PBEsol, with HSE06's band energies run on chalcopyrite magnesium germanium phosphide, carriers: holes finished: hole mobility from full matrix elements, along the best axis = 440 cm²/(V s), hole mobility in the basal plane, where the crystal is tetragonal, trigonal or hexagonal = 250 cm²/(V s), hole mobility along c, where the crystal is tetragonal, trigonal or hexagonal = 440 cm²/(V s), weighted hole mobility, the mobility times the density-of-states mass to the power 3/2 = 91 cm²/(V s), momentum relaxation time of holes = 85 fs, size of the Seebeck coefficient with 10¹⁸ holes per cm³, by that model = 340 μV/K